Simulation summary

open-framework elemental silicon (Si24) (Cmcm, orthorhombic), +1.12% shear strain between [010] and [001] / hybrid DFT (HSE06) / nearest-neighbor distance averaged over all atoms 2.340 Å / min. Si–1NN distance 2.334 Å / maximum first-shell Si–neighbour separation r_max 2.380 Å
TaPd2Ni (P4/mmm, tetragonal), -3.6% biaxial strain in the (001) plane, other dimensions held / DFT (r2SCAN) / nearest-neighbor distance averaged over all atoms 2.611 Å / min. Ta–1NN distance 2.611 Å / maximum first-shell Ta–neighbour separation r_max 2.685 Å
Ti3AsN2 (P63/mmc, hexagonal), on the lattice of Ti3AuN2 / DFT (r2SCAN) / nearest-neighbor distance averaged over all atoms 2.224 Å / mean As-site bond distance (CN = 12) 2.885 Å
Sr3SeTe2 (P-3m1, trigonal), on the lattice of Ba3SeTe2 / DFT (r2SCAN) / nearest-neighbor distance averaged over all atoms 3.441 Å / mean Sr-site bond distance (CN = 6) 3.461 Å
tungstenite (tungsten(IV) sulfide) (P63/mmc, hexagonal), +2.4% shear strain between [0001] and [11-20] / r2SCAN+D3(BJ) / nearest-neighbor distance averaged over all atoms 2.404 Å / min. S–1NN distance 2.404 Å / maximum first-shell S–neighbour separation r_max 2.406 Å
Ge4RuP4 (P1, triclinic), +3% biaxial strain in the (001) plane, other dimensions held / hybrid DFT (HSE06) / nearest-neighbor distance averaged over all atoms 2.375 Å / min. P–1NN distance 2.334 Å / maximum first-shell P–neighbour separation r_max 2.452 Å
Li2ScBS4 (I-4, tetragonal), on the lattice of Li2AlBS4 / hybrid DFT (HSE06) / nearest-neighbor distance averaged over all atoms 2.092 Å / mean Sc-site bond distance (CN = 4) 2.405 Å
AgInTe2O8 (C2/m, monoclinic), on the lattice of AgInSe2O8 / hybrid DFT (HSE06) / nearest-neighbor distance averaged over all atoms 1.864 Å / mean Te-site bond distance (CN = 4) 1.804 Å
Cu3SbS2Te2 (Cmm2, orthorhombic), on the lattice of Cu3VS2Te2 / DFT (r2SCAN) / nearest-neighbor distance averaged over all atoms 2.454 Å / mean Sb-site bond distance (CN = 2) 2.480 Å
YTiInGa (F-43m, cubic), on the lattice of YScInGa / DFT (r2SCAN) / nearest-neighbor distance averaged over all atoms 3.089 Å / mean Ti-site bond distance (CN = 8) 3.089 Å
Bi2Ti4O11 (C2/m), +1% uniaxial strain along [010], other dimensions held / hybrid DFT (HSE06) / nearest-neighbor distance averaged over all atoms 1.938 Å / min. Ti–1NN distance 1.783 Å / maximum first-shell Ti–neighbour separation r_max 2.269 Å
PbVO2H (P4/mmm, tetragonal), on the lattice of BaVO2H / DFT (r2SCAN) / nearest-neighbor distance averaged over all atoms 2.139 Å / mean Pb-site bond distance (CN = 12) 2.806 Å
Cs2OsO2F4 (C2/m, monoclinic), +2.4% uniaxial strain along [001], other dimensions held / DFT (r2SCAN) / nearest-neighbor distance averaged over all atoms 2.159 Å / min. O–1NN distance 1.737 Å / maximum first-shell O–neighbour separation r_max 1.737 Å
beta-beryllium monoxide, +1% uniaxial strain along [001], other dimensions held / DFT (r2SCAN) / nearest-neighbor distance averaged over all atoms 1.623 Å / min. Be–1NN distance 1.623 Å / maximum first-shell Be–neighbour separation r_max 1.677 Å
MgCu2Zn2O5 (R3m, rhombohedral), on the lattice of MgCd2Zn2O5 / DFT (r2SCAN) / nearest-neighbor distance averaged over all atoms 2.018 Å / mean Cu-site bond distance (CN = 4) 2.067 Å
V3W5 (P4/mmm, tetragonal), on the lattice of Ta3W5 / DFT (r2SCAN) / nearest-neighbor distance averaged over all atoms 2.776 Å / mean V-site bond distance (CN = 8) 2.782 Å
Ba2LaRuO6 (R-3, rhombohedral), +1.5% biaxial strain in the (0001) plane, other dimensions held / hybrid DFT (HSE06) (remark: not the ground state) / nearest-neighbor distance averaged over all atoms 2.176 Å / min. Ba–1NN distance 2.824 Å / maximum first-shell Ba–neighbour separation r_max 3.125 Å
Li3BiS4 (I-42m, tetragonal) / DFT (r2SCAN) (remark: doubtful: two programs disagree under PBEsol) / nearest-neighbor distance averaged over all atoms 2.429 Å / mean Li-site bond distance (CN = 4) 2.437 Å
Pt2CuLi (Pmmm, orthorhombic), on the lattice of Pt2CuZn / DFT (r2SCAN) / nearest-neighbor distance averaged over all atoms 2.643 Å / mean Li-site bond distance (CN = 12) 2.699 Å
Zr2Ni2Sn (Cmmm, orthorhombic), +1.5% biaxial strain in the (010) plane, other dimensions held / DFT (r2SCAN) / nearest-neighbor distance averaged over all atoms 2.582 Å / min. Ni–1NN distance 2.468 Å / maximum first-shell Ni–neighbour separation r_max 2.741 Å
ordered Mo0.75W0.25N (P-6m2, hexagonal), +1.6% uniaxial strain along [11-20], other dimensions held / DFT (r2SCAN) / nearest-neighbor distance averaged over all atoms 2.165 Å / min. W–1NN distance 2.167 Å / maximum first-shell W–neighbour separation r_max 2.179 Å
GaAl2P2As (P3m1, trigonal), +2% uniaxial strain along [11-20], other dimensions held / DFT (r2SCAN) / nearest-neighbor distance averaged over all atoms 2.388 Å / min. Ga–1NN distance 2.394 Å / maximum first-shell Ga–neighbour separation r_max 2.460 Å
CaLa2TiO6 (R3, rhombohedral), on the lattice of CaLa2HfO6 / DFT (PBEsol) / nearest-neighbor distance averaged over all atoms 2.114 Å / mean Ti-site bond distance (CN = 6) 2.016 Å
CrCuSe4 (P2/m, monoclinic), on the lattice of CrAuSe4 / DFT (r2SCAN) / nearest-neighbor distance averaged over all atoms 2.432 Å / mean Cu-site bond distance (CN = 4) 2.399 Å
Sr2ScAuO6 (Fm-3m, cubic), on the lattice of Ba2ScAuO6 / DFT (r2SCAN) / nearest-neighbor distance averaged over all atoms 2.190 Å / mean Sr-site bond distance (CN = 12) 2.895 Å
TaVPd10 (C2/m, monoclinic), on the lattice of HfTaPd10 / DFT (r2SCAN) / nearest-neighbor distance averaged over all atoms 2.731 Å / mean V-site bond distance (CN = 12) 2.765 Å
PbGe2S2Se (Cmc21, orthorhombic), on the lattice of PbSn2S2Se / hybrid DFT (HSE06) / nearest-neighbor distance averaged over all atoms 2.516 Å / mean Ge-site bond distance (CN = 6) 3.112 Å
wurtzite InP (P63mc), +1.5% uniaxial strain along [1-100], other dimensions held / DFT (r2SCAN) / nearest-neighbor distance averaged over all atoms 2.567 Å / min. P–1NN distance 2.567 Å / maximum first-shell P–neighbour separation r_max 2.575 Å
Mo2ZrCN2 (P3m1, trigonal), on the lattice of Hf2ZrCN2 / DFT (r2SCAN) / nearest-neighbor distance averaged over all atoms 2.225 Å / mean Mo-site bond distance (CN = 6) 2.278 Å
InAl3P2Sb2 (Cm), +0.75% shear strain between [010] and [001] / hybrid DFT (HSE06) / nearest-neighbor distance averaged over all atoms 2.476 Å / min. Sb–1NN distance 2.604 Å / maximum first-shell Sb–neighbour separation r_max 2.754 Å
ordered Sn0.2Ge0.8 (Imma, orthorhombic), +2.4% biaxial strain in the (100) plane, other dimensions held / DFT (r2SCAN) / nearest-neighbor distance averaged over all atoms 2.549 Å / min. Sn–1NN distance 2.652 Å / maximum first-shell Sn–neighbour separation r_max 2.659 Å
MoGeO2 (C2/m), on the lattice of MoSnO2 / rVV10 / nearest-neighbor distance averaged over all atoms 2.205 Å / mean Ge-site bond distance (CN = 2) 2.381 Å